Calculated properties

monoclinic HfZrS3Te (space group P2/m, no. 10), neutral sulfur-on-tellurium antisite, 24-atom simulation cell, with respect to the elemental phases by rVV10 → formation energy -1.46 eV
Ba2Ag2S2Se (space group C2/m), (001) surface, 11.9 Å film by rev-vdW-DF2 (remark: doubtful: it includes the strain energy of another functional's geometry) → surface energy 0.42 J/m2
ZrPdTe4 (space group P-3m1), Mo substituting for Zr, 1 in 4 by LDA → density of states within about 0.4 eV of the Fermi level 0.510 states/eV per atom, spin polarisation near the Fermi level 1.62 %, net spin moment of the cell 1.798 μB, largest spin moment on one atom 1.218 μB
ZrTeS4, neutral tellurium-on-zirconium antisite in a sheet, supercell size: 36 atoms by r2SCAN+D3(BJ) → electron affinity 4.74 eV
tetragonal Zr2CuAs4 (space group P-4m2, no. 115), neutral arsenic-on-zirconium antisite, supercell size: 28 atoms by r2SCAN+SOC → density of states within about 0.4 eV of the Fermi level 0.244 states/eV per atom
rhombohedral BeZn4S3Te2 (space group R3m, no. 160), (11-20) slab, 5.9-Å-thick slab by PBEsol → electron affinity 3.90 eV
rhombohedral Sb2S2Te (space group R-3m, no. 166) by r2SCAN+D4 → hole mass (harmonic mean over directions) 0.447 m_e
HgZn2SeTe2 (space group P3m1), Cd substituting for Zn (site 2 of 4), 1 in 12 by HISS → calculated widest gap near the Fermi level 0.766 eV, calculated gap between filled and empty levels 0.766 eV
A15 Ta3Sn, substitutional lutetium impurity at the tin site, 1 of 8 replaced by PBEsol → substitution energy 1.49 eV
Ca2Pd6Ge3 (space group P-62m) by HSE06 (remark: doubtful: it includes the strain energy of another functional's geometry) → formation energy -0.73 eV/atom
GaAl3BAs5 (space group Imm2) by PBEsol → lattice constant a 3.863 Å, lattice constant b 3.864 Å, lattice constant c 28.02 Å, density 4.257 g/cm³, mean distance to the nearest neighbour 2.366 Å, shortest distance between two atoms 2.228 Å
delafossite CuInO2 (space group R-3m), Nb substituting for In, 14.3% Nb by PBEsol (remark: doubtful: the moment doesn't fit the electron count, so bands are partly filled on this k-mesh) → net spin moment of the cell 0.889 μB, largest spin moment on one atom 0.362 μB
TiMo3Te8 (space group Pmm2), Bi substituting for Te (site 3 of 4), 1 in 16 by PET-MAD-S 1.6 (machine-learned potential) (remark: doubtful: it includes the strain energy of another functional's geometry) → substitution energy 1.35 eV
tetragonal NiSbO4 (space group I41md, no. 109) by HISS → net magnetic moment 0.17 μB/atom
monoclinic ZrF4 (space group P21/c, no. 14), (001) slab, 15.3-Å-thick slab by WC (remark: doubtful: it includes the strain energy of another functional's geometry) → surface energy 0.62 J/m2
monoclinic Co4Pd3Pt2Ni4 (space group Cm, no. 8) by PBEsol → volume 12.2 Å³/atom
orthorhombic ZrGe (space group Cmcm, no. 63) by HSE06 → density of states within about 0.2 eV of the Fermi level 0.283 states/eV per atom, mean Fermi velocity 4.463 10⁵ m/s
tetragonal Hf2In5 (space group P4/mbm, no. 127), (100) slab, 5.1-Å-thick slab by TASK → density of states within about 0.2 eV of the Fermi level 0.560 states/eV per atom
tetragonal Sr3AlO4H (space group I4/mcm, no. 140), neutral vacant aluminum site, 36-atom simulation cell, with respect to the elemental phases by PBEsol → formation energy 11.79 eV
monoclinic Sc6IrCo5 (space group C2/m, no. 12) by PBEsol → density of states within about 0.4 eV of the Fermi level 0.506 states/eV per atom, spin polarisation near the Fermi level 2.46 %
monoclinic Hf2TiMoSi2 (space group P21/m, no. 11), (100) slab, 13.8-Å-thick slab by HSE06 → density of states within about 0.2 eV of the Fermi level 0.377 states/eV per atom
rhombohedral NbGaF6 (space group R-3, no. 148), neutral vacant gallium site, supercell size: 32 atoms by r2SCAN (remark: doubtful) → net spin moment of the cell 1 μB, largest spin moment on one atom 0.155 μB
alpha-Ga2O3 (space group R-3c, no. 167), (0001) slab, 6.7-Å-thick slab by MACE-MPA-0 (machine-learned potential) → surface energy 0.90 J/m2
tetragonal FePtCu2 (space group P4mm, no. 99), (110) slab, 7.6-Å-thick slab by r2SCAN → net magnetic moment 0.86 μB/atom
triclinic Ru2TaNbC3 (space group P-1, no. 2) by PET-OMat-S (machine-learned potential) → bulk modulus 186 GPa
monoclinic HfSn3S6Se2 (space group Pm, no. 6), neutral native hafnium interstitial, supercell size: 24 atoms by r2SCAN+D3(BJ) → largest shift of a host atom 2.881 Å
hexagonal Ta4Rh3 (space group P6/mmm, no. 191) by r2SCAN → lattice constant a 5.138 Å, lattice constant c 4.947 Å
monoclinic PdIn (space group C2/m, no. 12), (100) slab, 17.7-Å-thick slab by PBEsol → work function 4.25 eV
tetragonal Ba4In2O (space group I41/amd, no. 141) by PBEsol → density of states within about 0.4 eV of the Fermi level 0.387 states/eV per atom
tetragonal Mn4FeAl5 (space group P4/mmm, no. 123), (101) slab, 11.0-Å-thick slab by MACE-MPA-0 (machine-learned potential) → surface energy 2.07 J/m2
Ba3Nb2TiO9 (space group P-3m1), neutral Ba vacancy (site 1 of 2), 30-atom cell by r2SCAN+rVV10 → density of states within about 0.4 eV of the Fermi level 0.181 states/eV per atom
tetragonal ScAu4 (space group I4/m, no. 87), (001) slab, 6.0-Å-thick slab by HSE03 → work function 4.24 eV